{"compound": "adsorbed N2 on a fluorinated wz-ZnO (10-10) surface carrying 11.9 F atoms per nm²", "system": "intact molecule, surface coverage 0.75 nm^-2", "method": "r²SCAN+rVV10", "remark": "the surface is metastable, as it has a lower form", "energy cost of deforming the surface to its adsorbed geometry [eV]": 0.03, "adsorbate contribution to the deformation energy [eV]": 0.00, "adsorbate-surface interaction energy E_int at the adsorbed geometry [eV]": -0.23, "change in nonlocal dispersion energy on adsorption [eV]": -0.12, "change in vibrational zero-point energy (ZPE) due to adsorption [eV]": 0.03, "highest harmonic vibrational frequency of the adsorbate [cm^-1]": 2429}
{"compound": "adsorbed Br atom on the bare (110) surface of RuAl", "system": "surface coverage 1.00 /nm²", "method": "r²SCAN+rVV10", "energy cost of deforming the surface to its adsorbed geometry [eV]": 0.12, "adsorbate-surface interaction energy E_int at the adsorbed geometry [eV]": -3.66, "change in nonlocal dispersion energy on adsorption [eV]": -0.19, "change in vibrational zero-point energy (ZPE) due to adsorption [eV]": 0.02, "highest harmonic vibrational frequency of the adsorbate [cm^-1]": 211}
{"compound": "HCl adsorbed on the hydroxylated (0001) surface of α-Al2O3, with 15.3 bridging OH groups per nm²", "system": "intact molecule, surface coverage 0.73 nm^-2", "method": "r²SCAN+rVV10", "remark": "at best metastable, as a reacted form is lower in r2SCAN+rVV10", "energy cost of deforming the surface to its adsorbed geometry [eV]": 0.19, "adsorbate contribution to the deformation energy [eV]": 0.14, "adsorbate-surface interaction energy E_int at the adsorbed geometry [eV]": -0.83, "change in nonlocal dispersion energy on adsorption [eV]": -0.12, "change in vibrational zero-point energy (ZPE) due to adsorption [eV]": 0.05, "highest harmonic vibrational frequency of the adsorbate [cm^-1]": 1724}
{"compound": "H2S adsorbate on a clean TiN(100) substrate", "system": "intact molecule, surface coverage 0.86 nm^-2", "method": "r²SCAN+rVV10", "remark": "the program warned about an electronic state", "energy cost of deforming the surface to its adsorbed geometry [eV]": 0.04, "adsorbate contribution to the deformation energy [eV]": 0.00, "adsorbate-surface interaction energy E_int at the adsorbed geometry [eV]": -0.61, "change in nonlocal dispersion energy on adsorption [eV]": -0.18, "change in vibrational zero-point energy (ZPE) due to adsorption [eV]": 0.06, "highest harmonic vibrational frequency of the adsorbate [cm^-1]": 2639}
{"compound": "SiHMe3 adsorbed on bare CoSi2(111), ending in a Si-Co-Si trilayer", "system": "intact molecule, surface coverage 0.91 nm^-2", "method": "r²SCAN+rVV10", "remark": "at best metastable, as a reacted form is lower in r2SCAN+rVV10", "energy cost of deforming the surface to its adsorbed geometry [eV]": 0.05, "adsorbate contribution to the deformation energy [eV]": 0.14, "adsorbate-surface interaction energy E_int at the adsorbed geometry [eV]": -0.72, "change in nonlocal dispersion energy on adsorption [eV]": -0.33}
{"compound": "ZrCp(NMe2)3 adsorbed on Si(100)-(2×1), with one OH and one H on each dimer, and every OH on the same side of the row", "system": "intact molecule, surface coverage 0.85 nm^-2", "method": "r²SCAN+rVV10", "remark": "at best metastable, as a reacted form is lower in r2SCAN+rVV10", "energy cost of deforming the surface to its adsorbed geometry [eV]": 0.34, "adsorbate contribution to the deformation energy [eV]": 0.14, "adsorbate-surface interaction energy E_int at the adsorbed geometry [eV]": -1.49, "change in nonlocal dispersion energy on adsorption [eV]": -0.57}
{"compound": "Zr(NEtMe)4 adsorbed on bare Ru(0001)", "system": "coverage 0.63 per nm², intact", "method": "r²SCAN+rVV10", "energy cost of deforming the surface to its adsorbed geometry [eV]": 0.58, "adsorbate contribution to the deformation energy [eV]": 1.52, "adsorbate-surface interaction energy E_int at the adsorbed geometry [eV]": -6.25, "change in nonlocal dispersion energy on adsorption [eV]": -1.75}
{"compound": "ZnMe2 adsorbed on bare monoclinic ZrO2(-111)", "system": "intact molecule, surface coverage 0.75 nm^-2", "method": "r²SCAN+rVV10", "energy cost of deforming the surface to its adsorbed geometry [eV]": 0.24, "adsorbate contribution to the deformation energy [eV]": 0.49, "adsorbate-surface interaction energy E_int at the adsorbed geometry [eV]": -1.95, "change in nonlocal dispersion energy on adsorption [eV]": -0.38}
{"compound": "HfCp(NMe2)3 adsorbed on bare rutile TiO2(110)", "system": "intact molecule, surface coverage 0.87 nm^-2", "method": "r²SCAN+rVV10", "remark": "at best metastable, as a reacted form is lower in r2SCAN+rVV10", "energy cost of deforming the surface to its adsorbed geometry [eV]": 1.06, "adsorbate contribution to the deformation energy [eV]": 1.11, "adsorbate-surface interaction energy E_int at the adsorbed geometry [eV]": -3.49, "change in nonlocal dispersion energy on adsorption [eV]": -0.90}
{"compound": "NH2 adsorbed on bare α-MoO3(010)", "system": "coverage 0.77 per nm², intact", "method": "r²SCAN+rVV10", "energy cost of deforming the surface to its adsorbed geometry [eV]": 2.43, "adsorbate contribution to the deformation energy [eV]": 0.09, "adsorbate-surface interaction energy E_int at the adsorbed geometry [eV]": -3.58, "change in nonlocal dispersion energy on adsorption [eV]": -0.15, "change in vibrational zero-point energy (ZPE) due to adsorption [eV]": 0.28, "highest harmonic vibrational frequency of the adsorbate [cm^-1]": 3508}
{"compound": "benzotriazole adsorbed on amorphous SiO2 with 4.1 F per nm²", "system": "intact molecule, surface coverage 0.69 nm^-2", "method": "r²SCAN+rVV10", "remark": "one small patch, and a learned potential made the glass; the surface is metastable, as it has a lower form", "energy cost of deforming the surface to its adsorbed geometry [eV]": 0.18, "adsorbate contribution to the deformation energy [eV]": 0.01, "adsorbate-surface interaction energy E_int at the adsorbed geometry [eV]": -1.03, "change in nonlocal dispersion energy on adsorption [eV]": -0.43}
{"compound": "OH adsorbate on a clean InP(110) substrate", "system": "intact molecule, surface coverage 0.68 nm^-2", "method": "r²SCAN+rVV10", "energy cost of deforming the surface to its adsorbed geometry [eV]": 1.64, "adsorbate contribution to the deformation energy [eV]": 0.00, "adsorbate-surface interaction energy E_int at the adsorbed geometry [eV]": -3.88, "change in nonlocal dispersion energy on adsorption [eV]": -0.10, "change in vibrational zero-point energy (ZPE) due to adsorption [eV]": 0.13, "highest harmonic vibrational frequency of the adsorbate [cm^-1]": 3583}
{"compound": "C2H6 on a free-standing graphene monolayer", "system": "intact molecule, surface coverage 0.77 nm^-2", "method": "r²SCAN+rVV10", "energy cost of deforming the surface to its adsorbed geometry [eV]": 0.00, "adsorbate contribution to the deformation energy [eV]": 0.00, "adsorbate-surface interaction energy E_int at the adsorbed geometry [eV]": -0.20, "change in nonlocal dispersion energy on adsorption [eV]": -0.13}
{"compound": "PH3 on freestanding 1L-WSe2", "system": "intact molecule, surface coverage 0.66 nm^-2", "method": "r²SCAN+rVV10", "energy cost of deforming the surface to its adsorbed geometry [eV]": 0.00, "adsorbate contribution to the deformation energy [eV]": 0.00, "adsorbate-surface interaction energy E_int at the adsorbed geometry [eV]": -0.18, "change in nonlocal dispersion energy on adsorption [eV]": -0.12, "change in vibrational zero-point energy (ZPE) due to adsorption [eV]": 0.02, "highest harmonic vibrational frequency of the adsorbate [cm^-1]": 2401}
{"compound": "atomic H adsorbed on GaAs(110), with one OH on each top Ga and one H on each top As", "system": "surface coverage 0.74 /nm²", "method": "r²SCAN+rVV10", "remark": "the surface is metastable, as it has a lower form; at best metastable, as a reacted form is lower in r2SCAN+rVV10; a bond of the surface opens", "energy cost of deforming the surface to its adsorbed geometry [eV]": 1.89, "adsorbate-surface interaction energy E_int at the adsorbed geometry [eV]": -2.68, "change in nonlocal dispersion energy on adsorption [eV]": -0.02, "change in vibrational zero-point energy (ZPE) due to adsorption [eV]": 0.19, "highest harmonic vibrational frequency of the adsorbate [cm^-1]": 2214}
{"compound": "SiH2Cl2 adsorbate on a clean AlN(10-10) substrate", "system": "intact molecule, surface coverage 1.08 nm^-2", "method": "r²SCAN+rVV10", "remark": "at best metastable, as a reacted form is lower in r2SCAN+rVV10", "energy cost of deforming the surface to its adsorbed geometry [eV]": 0.07, "adsorbate contribution to the deformation energy [eV]": 0.07, "adsorbate-surface interaction energy E_int at the adsorbed geometry [eV]": -1.04, "change in nonlocal dispersion energy on adsorption [eV]": -0.33, "change in vibrational zero-point energy (ZPE) due to adsorption [eV]": 0.01, "highest harmonic vibrational frequency of the adsorbate [cm^-1]": 2351}